optB86b-vdW on r2SCAN geometries predicts that Zn on Nb's site in NbAl3 (space group I4/mmm) (rich limits set by the pure elements or spontaneous vacancies, ignoring other compounds) (remark: not checked against measurements) has a defect formation energy of dissolved Zn, Nb-rich chemical potentials, bulk Zn reference of 2.87 eV and a defect formation energy of dissolved Zn, Al-rich chemical potentials, bulk Zn reference of 1.19 eV. PBEsol on r2SCAN geometries predicts that an Ir dopant on a C site (Ir_C) in tungsten semicarbide (W2C) (space group P-31m, No. 162) (lowest-energy inequivalent site, rich limits bounded by the elemental phases or spontaneous vacancy formation, competing compounds not considered) (remark: not checked against measurements) has a defect formation energy of dissolved Ir, W-rich chemical potentials, bulk Ir reference of 4.60 eV and a defect formation energy of dissolved Ir, C-rich chemical potentials, bulk Ir reference of 4.81 eV. r2SCAN+rVV10 on r2SCAN geometries predicts that an additional germanium atom in an amorphous SiBCN matrix containing 8% hydrogen (charge +2, Fermi level at the gap centre, ⟨lowest-energy site⟩ averaged over the simulation cells) (remark: not checked against measurements; the glass is a bond-switching model; the guest binds to a flaw of the glass in some cells; the glass settled further in some cells) has a formation energy in the Ge-rich limit (bulk Ge reference) of 0.86 eV and a solution energy relative to a free Ge atom of -3.20 eV. optB86b-vdW on r2SCAN geometries predicts that an In dopant on a Ta site (In_Ta) in ditantalum carbide (Ta2C) (space group P-3m1, No. 164) (chemical-potential range limited by precipitation of the pure elements or by vacancies forming spontaneously, without other compounds as competing phases) (remark: not checked against measurements) has a defect formation energy of dissolved In, Ta-rich chemical potentials, bulk In reference of 3.33 eV and a defect formation energy of dissolved In, C-rich chemical potentials, bulk In reference of 2.34 eV. r2SCAN+rVV10 on r2SCAN geometries gives an extra cobalt atom in a bond-switched, ordinary-density glassy SiO2 model (charge +2, Fermi level at the gap centre, ⟨lowest-energy site⟩ averaged over the simulation cells) (remark: not checked against measurements; the glass is a bond-switching model) a formation energy in the Co-rich limit (bulk Co reference) of 3.77 eV and a solution energy relative to a free Co atom of -1.12 eV. r2SCAN meta-GGA predicts that a Ge dopant on a Ta site (Ge_Ta) in tantalum mononitride (TaN) (space group P-6m2, No. 187) (chemical-potential range limited by precipitation of the pure elements or by vacancies forming spontaneously, without other compounds as competing phases) (remark: not checked against measurements) has a defect formation energy of dissolved Ge, Ta-rich chemical potentials, bulk Ge reference of 4.92 eV and a defect formation energy of dissolved Ge, N-rich chemical potentials, bulk Ge reference of 2.26 eV. optB86b-vdW on r2SCAN geometries gives a Ru dopant on a Si site (Ru_Si) in trinickel silicide (Ni3Si) (space group Pm-3m, No. 221) (remark: not checked against measurements) a dissolution energy of Ru with elemental bulk Ru and Si as reference states of 3.13 eV. RPBE on r2SCAN geometries predicts that Bi on Si's site in Ti5Si3 (space group P63/mcm) (rich limits set by the pure elements or spontaneous vacancies, ignoring other compounds) (remark: not checked against measurements) has a defect formation energy of dissolved Bi, Ti-rich chemical potentials, bulk Bi reference of 0.36 eV and a defect formation energy of dissolved Bi, Si-rich chemical potentials, bulk Bi reference of 2.36 eV. r2SCAN meta-GGA gives Sb on N's site in Ta2N (space group P-31m) (the lowest of the inequivalent sites, rich limits set by the pure elements or spontaneous vacancies, ignoring other compounds) (remark: not checked against measurements) a defect formation energy of dissolved Sb, Ta-rich chemical potentials, bulk Sb reference of 6.97 eV and a defect formation energy of dissolved Sb, N-rich chemical potentials, bulk Sb reference of 10.06 eV. r2SCAN+rVV10 on rescaled r2SCAN geometries gives C trapped at a vacancy of N in tungsten mononitride (WN) (space group Pm-3m, No. 221) (C uptake from CH4 with H2 evolution, at a site bordered by 4 W, counting the cost of creating the vacancy by moving one N to its elemental phase) (remark: not checked against measurements) an energy of solution ΔE_sol (ZPE not included) of 3.51 eV and a heat of solution with the ZPE correction calculated in r2SCAN of 2.97 eV. PBEsol on r2SCAN geometries predicts that an Os interstitial defect (Os_i) in niobium mononitride (NbN) (space group P-6m2, No. 187) (remark: not checked against measurements) has an Os defect formation energy (reference: elemental bulk Os) of 11.96 eV. r2SCAN meta-GGA gives substitutional Os (Os_Ag) in elemental silver (Ag) (space group Fm-3m, No. 225) (remark: not checked against measurements) an Os defect formation energy (reference: elemental bulk Os) of 3.01 eV. r2SCAN meta-GGA gives an Au dopant on a Mo site (Au_Mo) in trimolybdenum silicide (Mo3Si) (space group Pm-3n, No. 223) (chemical-potential range limited by precipitation of the pure elements or by vacancies forming spontaneously, without other compounds as competing phases) (remark: not checked against measurements) a defect formation energy of dissolved Au, Mo-rich chemical potentials, bulk Au reference of 2.93 eV and a defect formation energy of dissolved Au, Si-rich chemical potentials, bulk Au reference of 2.49 eV. PBEsol on r2SCAN geometries predicts that amorphous WSi2 with one added Ge atom (relaxed from the largest voids, site-averaged) (remark: not checked against measurements; a learned potential made the glass) has a formation energy in the Ge-rich limit (bulk Ge reference) of 0.89 eV. PBEsol on r2SCAN geometries predicts that amorphous Cu50Zr50 with one added Re atom (relaxed from the largest voids, site-averaged) (remark: not checked against measurements; a learned potential made the glass) has a formation energy in the Re-rich limit (bulk Re reference) of 0.32 eV and an insertion energy at the transition state of the easiest hop, with respect to bulk Re of 1.14 eV. optB86b-vdW on r2SCAN geometries gives a Li dopant on an Al site (Li_Al) in platinum dialuminide (PtAl2) (space group Fm-3m, No. 225) (remark: not checked against measurements) a dissolution energy of Li with elemental bulk Li and Al as reference states of 0.77 eV. PBEsol on r2SCAN geometries gives substitutional Mn (Mn_W) in wolfram (W) (space group Pm-3n, No. 223) (energetically preferred site among the inequivalent ones) (remark: not checked against measurements) a Mn defect formation energy (reference: elemental bulk Mn) of 0.20 eV. r2SCAN meta-GGA gives a Cr dopant on an Al site (Cr_Al) in titanium trialuminide (TiAl3) (space group I4/mmm, No. 139) (lowest-energy inequivalent site, rich limits bounded by the elemental phases or spontaneous vacancy formation, competing compounds not considered) (remark: not checked against measurements) a defect formation energy of dissolved Cr, Ti-rich chemical potentials, bulk Cr reference of 0.72 eV and a defect formation energy of dissolved Cr, Al-rich chemical potentials, bulk Cr reference of 1.30 eV. r2SCAN+rVV10 gives one H2 molecule in amorphous As2Se3 (at one cell's lowest site, centred 3.09 Å from the nearest atom of the undisturbed glass, closest contact H to As 3.01 Å) (remark: not checked against measurements; a learned potential made the glass) an incorporation energy E_inc (free-gas reference, negative means bound) of -0.07 eV and a vibrational zero-point contribution to the solution energy E_sol of 0.06 eV. RPBE on r2SCAN geometries gives an Al dopant on a Ti site (Al_Ti) in titanium disilicide (TiSi2) (space group Cmcm, No. 63) (chemical-potential range limited by precipitation of the pure elements or by vacancies forming spontaneously, without other compounds as competing phases) (remark: not checked against measurements) a defect formation energy of dissolved Al, Ti-rich chemical potentials, bulk Al reference of 3.27 eV and a defect formation energy of dissolved Al, Si-rich chemical potentials, bulk Al reference of 1.89 eV. DD-PBE0 on r2SCAN geometries gives an extra Ir atom in amorphous Ta2O5 (charge +2, Fermi level at mid-gap, mean over cells' lowest sites) (remark: not checked against measurements; a learned potential made the glass) a solution energy relative to a free Ir atom of -4.68 eV. r2SCAN+rVV10 on r2SCAN geometries gives amorphous Ta2O5 with one added Co atom (charge +2, Fermi level at the gap centre, ⟨lowest-energy site⟩ averaged over the simulation cells) (remark: not checked against measurements; a learned potential made the glass) a formation energy in the Co-rich limit (bulk Co reference) of -0.93 eV and a solution energy relative to a free Co atom of -5.82 eV. PBE0-D3(BJ) on r2SCAN+rVV10 geometries predicts that one N2 molecule in a-Nb2O5 (lowest-energy site in one cell, centered 2.77 Å from the nearest atom of the pristine glass, shortest contact N–O 2.78 Å) (remark: not checked against measurements; a learned potential made the glass) has an incorporation energy E_inc (free-gas reference, negative means bound) of -0.20 eV. DD-PBE0 on r2SCAN geometries predicts that amorphous HfAl2O5 with one added Ni atom (charge +3, Fermi level at the gap centre, ⟨lowest-energy site⟩ averaged over the simulation cells) (remark: not checked against measurements; a learned potential made the glass; the glass settled further in some cells) has a solution energy relative to a free Ni atom of -1.41 eV.